Simulation summary

Task: estimate the PBEsol result for Cd substituting for Li in LiCaSb (Pnma) (1 in 8).
Answer: substitution energy E_sub 1.36 eV

Task: estimate the r2SCAN result for selenium substituting for tellurium (next to 1 Be) in BeCd₄Te₅ (No. 8) (site fraction 1/15).
Answer: substitution energy E_sub -0.45 eV

Task: estimate the PET-MAD-S 1.6 (machine-learned potential) result for Cd substituting for In (next to 2 Ga and 10 In) in In6Ga (C2/m) (1 in 24) (remark: doubtful: it relaxed to a cell whose proportions differ from the given one's by over 8%).
Answer: substitution energy E_sub 0.06 eV

Task: estimate the r2SCAN result for Ru substituting for In in chalcopyrite AgInS2 (I-42d) (1 in 8).
Answer: substitution energy E_sub 2.77 eV

Q: What does r2SCAN+rVV10 give for silicon substituting for gallium (site 1 of 2) in In₃Ga₂AlN₆ (No. 146) (site fraction 1/4)?
A: The substitution energy E_sub is -0.04 eV.

Task: estimate the AM05 result for Au substituting for Ag in Pt3Ag (P-6m2) (1 in 9) (remark: doubtful: it includes the strain energy of another functional's geometry).
Answer: substitution energy E_sub 0.06 eV

Task: estimate the LDA result for Pb substituting for Zn in ZnSnSb2 (I-42d) (1 in 10) (remark: doubtful: it includes the strain energy of another functional's geometry).
Answer: substitution energy E_sub 1.11 eV

Q: What does r2SCAN give for niobium substituting for silicon in Heusler MnCo₂Si (site fraction 1/8)?
A: The substitution energy E_sub is 1.75 eV.

Q: What does r2SCAN give for arsenic substituting for selenium (site 7 of 7) in Mg₃Zn₄Se₇ (No. 160) (site fraction 1/21)?
A: The substitution energy E_sub is 3.06 eV.

Q: What does PBEsol give for nickel substituting for copper in Y₂Rh₃Cu (No. 166) (site fraction 1/4)?
A: The substitution energy E_sub is -0.28 eV.

Q: What does r2SCAN+SOC give for gallium substituting for indium (site 1 of 2) in HgIn₂Se₂Te₂ (No. 5) (site fraction 1/10) (remark: doubtful: it includes the strain energy of another functional's geometry)?
A: The substitution energy E_sub is 0.10 eV.

Task: estimate the PBEsol result for bromine substituting for sulfur in TaNb₄Se₂S₂ (No. 12) (site fraction 1/6).
Answer: substitution energy E_sub 2.12 eV

Task: estimate the PBEsol result for silicon substituting for antimony in Ca₃InNSb₂ (No. 71) (site fraction 1/10).
Answer: substitution energy E_sub 1.82 eV

Q: What does PET-OMat-S (machine-learned potential) give for iodine substituting for selenium (next to 6 Ge) in Sn₂Ge₅Se₂Te₅ (No. 8) (site fraction 1/6)?
A: The substitution energy E_sub is 0.43 eV.

Task: estimate the PBEsol result for gallium substituting for indium (site 2 of 5) in In₅AlPSb₅ (No. 1) (site fraction 1/20).
Answer: substitution energy E_sub 0.10 eV

Q: What does HSE06 give for bismuth substituting for antimony in ordered Cs₀.₅Rb₀.₅CdSb (No. 164) (site fraction 1/8) (remark: doubtful: it includes the strain energy of another functional's geometry)?
A: The substitution energy E_sub is 0.30 eV.

Q: What does HSE06 give for gallium substituting for silicon (next to 6 Pt and 3 Ti) in Ti₃Pt₄Si₄ (No. 12) (site fraction 1/12)?
A: The substitution energy E_sub is 0.57 eV.

Task: estimate the r2SCAN+D3(BJ) result for titanium substituting for zirconium in ZrRuRhGa (No. 216) (site fraction 1/8) (remark: doubtful: it includes the strain energy of another functional's geometry).
Answer: substitution energy E_sub -0.14 eV

Task: estimate the r2SCAN+rVV10 result for Pt substituting for Cu in TiNiCuZn (F-43m) (1 in 8).
Answer: substitution energy E_sub -1.49 eV

Task: estimate the r2SCAN result for cobalt substituting for tantalum in tantalum disilicide (TaSi₂) (No. 153) (site fraction 1/9).
Answer: substitution energy E_sub 2.39 eV

Q: What does HSE06+D3(BJ) give for selenium substituting for sulfur (site 5 of 8) in TaNb₂WS₈ (No. 160) (site fraction 1/24) (remark: doubtful: the cell isn't fully relaxed)?
A: The substitution energy E_sub is 0.56 eV.

Q: What does PBEsol give for manganese substituting for tin (next to 2 Ge and 2 Sn) in ordered Sn₀.₄Ge₀.₆ (No. 5) (site fraction 1/12)?
A: The substitution energy E_sub is 1.90 eV.

Q: What does PBEsol give for tantalum substituting for titanium in TiRh₄Zn₂Al (No. 123) (site fraction 1/4)?
A: The substitution energy E_sub is 0.52 eV.

Q: What does PBEsol give for silicon substituting for arsenic in a sheet of InAsS₃ (site fraction 1/4)?
A: The substitution energy E_sub is -0.37 eV.

Q: What does MACE-MPA-0 (machine-learned potential) give for zinc substituting for gallium (14-fold site) in Rh₂NiGa₃ (No. 123) (site fraction 1/12)?
A: The substitution energy E_sub is 0.05 eV.

Task: estimate the PBEsol result for platinum substituting for cobalt (site 2 of 2) in FeCo₂NiSe₆ (No. 146) (site fraction 1/6).
Answer: substitution energy E_sub 0.26 eV

Q: What does SevenNet-0 (machine-learned potential) give for strontium substituting for vanadium in VPd₃ (No. 221) (site fraction 1/8)?
A: The substitution energy E_sub is -0.61 eV.

Q: What does SevenNet-0 (machine-learned potential) give for S substituting for Br in Ba2AuO2Br (R-3m) (1 in 4)?
A: The substitution energy E_sub is 1.74 eV.

Task: estimate the PBEsol result for palladium substituting for gold in Ba₄SrAu (No. 11) (site fraction 1/4).
Answer: substitution energy E_sub 0.31 eV

Q: What does HSE06 give for tin substituting for titanium (7-fold site) in Ti₅Se₄ (No. 87) (site fraction 1/15)?
A: The substitution energy E_sub is 3.13 eV.

Task: estimate the rVV10 result for Te substituting for Se (site 6 of 7) in Sn3GeSSe7 (Cm) (1 in 21).
Answer: substitution energy E_sub 0.47 eV

Q: What does r2SCAN give for barium substituting for strontium in ordered Sr₀.₅Ca₀.₅N₂ (No. 5) (site fraction 1/4)?
A: The substitution energy E_sub is 0.16 eV.